Simulation summary

Formula	Space group	System	Theory	Remark	Result
LaPtPb3	I4mm	-	HSE06	-	formation energy -0.5 eV/atom
Sb3AsO4F4	P1	-	r2SCAN+D3(BJ)	doubtful: it relaxed to a cell whose proportions differ from the given one's by over 8%	bulk modulus 14 GPa
GaBiO4	Cmmm	shear strain of +2.25% between the [100] and [001] directions	BEEF-vdW	doubtful	lowest optical phonon at the zone centre (negative if imaginary) 86.74 cm⁻¹
SnGeSe2	Cm	-	rVV10	-	formation energy -0.2 eV/atom
Y2Mn2CoCuGe4	C222	-	r2SCAN	-	density of states within about 0.2 eV of the Fermi level 0.380 states/eV per atom; largest spin moment on one atom 3.567 μB
ScZr2Al	P4/mmm	-	r2SCAN	-	formation energy -0.2 eV/atom
CsRbHCl	R3m	biaxially strained by +1.6% in the (0001) plane	HSE06	-	strain normal to the (0001) plane -1.295 %
Zn4TaPN6	Cm	on the lattice of Zn4AsPN6	MACE-MPA-0 (machine-learned potential)	-	lowest optical phonon at the zone centre (negative if imaginary) 105.8 cm⁻¹
calcium nitride fluoride (Ca2NF)	R-3m	-	PET-OMAD-S (machine-learned potential)	-	bulk modulus 67 GPa
CdPbF6	R-3	-	G0W0+BSE	-	binding energy of the lowest direct exciton 1.371 eV; energy of the lowest bright exciton 4.943 eV; refractive index at 589 nm with excitons 1.571
WSi	P4/nmm	uniaxial strain ε = +1% along [100]	PET-OMAD-S (machine-learned potential)	-	energy relative to the unstrained cell 0.876 meV/atom; uniaxial stress, positive in tension 2.033 GPa
PdNb2S4Se2	C2/m	-	r2SCAN+D3(BJ)	-	shortest distance from Nb to its first shell of neighbours 2.475 Å; longest distance from Nb to its first shell of neighbours 2.622 Å